DFT results

1. Os (space group P63/mmc), interstitial C, under 1 bar each of CH4 and H2, if no compound forms: r2SCAN+rVV10 on rescaled r2SCAN geometries (remark: the same calculation in r2SCAN missed its lab check on heats of solution) log₁₀ solubility of C (C/host atomic ratio) at 100 °C -49.5, log₁₀ solubility of C (C/host atomic ratio) at 400 °C -25.2, log₁₀ solubility of C (C/host atomic ratio) at 800 °C -13.7